{"formula": "NaF (100)/SrF2 (110) heterointerface", "xc": "r2SCAN+rVV10 with HSE06 band edges", "ΔE_v (NaF relative to SrF2) [eV]": 0.185, "ΔE_c (NaF relative to SrF2) [eV]": -0.0501}
{"formula": "Li2S (110)/ZnSiAs2 (101) heterointerface, fit 2", "xc": "r2SCAN+rVV10 with HSE06 band edges", "ΔE_v (Li2S relative to ZnSiAs2) [eV]": -1.70, "ΔE_c (Li2S relative to ZnSiAs2) [eV]": 0.928}
{"formula": "BeTe (110)/Cu3TaS4 (110) heterointerface", "xc": "r2SCAN+rVV10 with HSE06 band edges", "ΔE_v (BeTe relative to Cu3TaS4) [eV]": 0.883, "ΔE_c (BeTe relative to Cu3TaS4) [eV]": 0.420}
{"formula": "AlInAs2 (100) [zincblende (110)]/Na3AgO2 (110) heterointerface", "xc": "r2SCAN+rVV10 with HSE06 band edges", "ΔE_v (AlInAs2 relative to Na3AgO2) [eV]": 0.382, "ΔE_c (AlInAs2 relative to Na3AgO2) [eV]": -0.514}
{"formula": "CdF2 (111)/KHgF3 (100) heterointerface", "xc": "r2SCAN+rVV10 with HSE06 band edges", "ΔE_v (CdF2 relative to KHgF3) [eV]": -2.53, "ΔE_c (CdF2 relative to KHgF3) [eV]": 0.533}
{"formula": "ZnSnP2 (100)/ZnGa2O4 (100) heterointerface", "xc": "r2SCAN+rVV10 with HSE06 band edges", "ΔE_v (ZnSnP2 relative to ZnGa2O4) [eV]": 2.60, "ΔE_c (ZnSnP2 relative to ZnGa2O4) [eV]": -0.106}
{"formula": "Fm-3m NaI(100) on P-3m1 CaCd2Sb2(10-11)", "xc": "r2SCAN+rVV10 with HSE06 band edges", "ΔE_v (NaI relative to CaCd2Sb2) [eV]": -2.87, "ΔE_c (NaI relative to CaCd2Sb2) [eV]": 1.02}
{"formula": "CdBr2 (0001) [4H polytype]/hexagonal CdS (10-10) heterointerface", "xc": "r2SCAN+rVV10 with HSE06 band edges", "ΔE_v (CdBr2 relative to CdS) [eV]": -1.67, "ΔE_c (CdBr2 relative to CdS) [eV]": 0.0233}